Computed values

With DFT (r2SCAN), we obtain for MgSn2O5 in Cmcm a crystal elongation from the Wulff construction of 1.05, a flatness of the Wulff construction of 1.44, a surface area fraction of the dominant form on the equilibrium crystal shape of 52 %, an average surface energy of the equilibrium crystal shape of 1.09 J m⁻², a formation energy of a 5 nm nanoparticle of -1.971 eV/atom and a particle sphericity from the Wulff construction of 0.87.
With DFT (r2SCAN), we obtain for γ2-Mn5Al8 in R3m a crystal elongation from the Wulff construction of 1.01, a flatness of the Wulff construction of 1, an average surface energy of the equilibrium crystal shape of 1.39 J m⁻², a formation energy of a 5 nm nanoparticle of -0.021 eV/atom and a particle sphericity from the Wulff construction of 0.95.
Calculations on Ag2HgSiTe3Se in Cm with r2SCAN+rVV10 (remark: with most of the surface rearranged) yield a crystal elongation from the Wulff construction of 1.02, a flatness of the Wulff construction of 1.13, a surface area fraction of the dominant form on the equilibrium crystal shape of 25 % and a particle sphericity from the Wulff construction of 0.94.
Calculations on Ca2Ni3O8 in C2/m with r2SCAN+U yield a crystal elongation from the Wulff construction of 1.26, a flatness of the Wulff construction of 1.17, a surface area fraction of the dominant form on the equilibrium crystal shape of 46 %, an average surface energy of the equilibrium crystal shape of 1.31 J m⁻², a formation energy of a 5 nm nanoparticle of -1.470 eV/atom and a particle sphericity from the Wulff construction of 0.902.
With DFT (r2SCAN), we obtain for Sc4S3 in Cmmm a crystal elongation from the Wulff construction of 1.08, a flatness of the Wulff construction of 1.01, a surface area fraction of the dominant form on the equilibrium crystal shape of 68 %, an average surface energy of the equilibrium crystal shape of 0.74 J m⁻², a formation energy of a 5 nm nanoparticle of -1.678 eV/atom and a particle sphericity from the Wulff construction of 0.81.
With DFT (r2SCAN), we obtain for barium nickel niobate (Ba3NiNb2O9) in P-3m1, trigonal a crystal elongation from the Wulff construction of 1, a flatness of the Wulff construction of 1.198, a surface area fraction of the dominant form on the equilibrium crystal shape of 51 %, an average surface energy of the equilibrium crystal shape of 1.04 J m⁻², a formation energy of a 5 nm nanoparticle of -2.850 eV/atom and a particle sphericity from the Wulff construction of 0.94.
With r2SCAN+U, we obtain for Ba4Mn3O10 in Cmce, orthorhombic a crystal elongation from the Wulff construction of 1.03, a flatness of the Wulff construction of 1.21, a surface area fraction of the dominant form on the equilibrium crystal shape of 42 %, an average surface energy of the equilibrium crystal shape of 0.86 J m⁻², a formation energy of a 5 nm nanoparticle of -2.505 eV/atom and a particle sphericity from the Wulff construction of 0.89.
With r2SCAN+rVV10, we obtain for YMg4Pd in Pmma, orthorhombic a crystal elongation from the Wulff construction of 1.03, a flatness of the Wulff construction of 1.06, a surface area fraction of the dominant form on the equilibrium crystal shape of 42 %, an average surface energy of the equilibrium crystal shape of 1.101 J m⁻², a formation energy of a 5 nm nanoparticle of -0.138 eV/atom and a particle sphericity from the Wulff construction of 0.96.
With r2SCAN+rVV10, we obtain for KPr2Te3 in P-3m1 a crystal elongation from the Wulff construction of 1, a flatness of the Wulff construction of 1.14, a surface area fraction of the dominant form on the equilibrium crystal shape of 76 %, an average surface energy of the equilibrium crystal shape of 0.46 J m⁻², a formation energy of a 5 nm nanoparticle of -1.538 eV/atom and a particle sphericity from the Wulff construction of 0.85.
Calculations on La8SnBi5 in I-4 with DFT (r2SCAN) yield a crystal elongation from the Wulff construction of 1, a flatness of the Wulff construction of 1, an average surface energy of the equilibrium crystal shape of 0.78 J m⁻², a formation energy of a 5 nm nanoparticle of -0.886 eV/atom and a particle sphericity from the Wulff construction of 0.98.
Calculations on MgGa2SiN4 in I-42m, tetragonal with DFT (r2SCAN) yield a crystal elongation from the Wulff construction of 1, a flatness of the Wulff construction of 1.01, a surface area fraction of the dominant form on the equilibrium crystal shape of 62 %, an average surface energy of the equilibrium crystal shape of 2.18 J m⁻², a formation energy of a 5 nm nanoparticle of -0.785 eV/atom and a particle sphericity from the Wulff construction of 0.91.
Calculations on Pd5Te2 in C2/m, monoclinic with DFT (r2SCAN) (remark: with most of the surface rearranged) yield a crystal elongation from the Wulff construction of 1.06, a flatness of the Wulff construction of 1.049 and a formation energy of a 5 nm nanoparticle of -0.180 eV/atom.
Calculations on Ba4Al3Si5 in P-6m2, hexagonal with r2SCAN+rVV10 yield a crystal elongation from the Wulff construction of 1.04, a flatness of the Wulff construction of 1, an average surface energy of the equilibrium crystal shape of 0.80 J m⁻², a formation energy of a 5 nm nanoparticle of -0.299 eV/atom and a particle sphericity from the Wulff construction of 0.93.
With DFT (r2SCAN), we obtain for Sc2MgCu3 in P-3m1, trigonal a crystal elongation from the Wulff construction of 1, a flatness of the Wulff construction of 1.006, an average surface energy of the equilibrium crystal shape of 1.38 J m⁻², a formation energy of a 5 nm nanoparticle of -0.040 eV/atom and a particle sphericity from the Wulff construction of 0.94.
Calculations on Hf4GaN2 in Cmcm, orthorhombic with DFT (r2SCAN) yield a crystal elongation from the Wulff construction of 1.09, a flatness of the Wulff construction of 1.03, a surface area fraction of the dominant form on the equilibrium crystal shape of 45 %, an average surface energy of the equilibrium crystal shape of 1.93 J m⁻², a formation energy of a 5 nm nanoparticle of -1.068 eV/atom and a particle sphericity from the Wulff construction of 0.91.
With r2SCAN+rVV10, we obtain for Ca8Ga2Al in C2/m, monoclinic a crystal elongation from the Wulff construction of 1.04, a flatness of the Wulff construction of 1.078, a surface area fraction of the dominant form on the equilibrium crystal shape of 25 %, an average surface energy of the equilibrium crystal shape of 0.73 J m⁻², a formation energy of a 5 nm nanoparticle of -0.110 eV/atom and a particle sphericity from the Wulff construction of 0.94.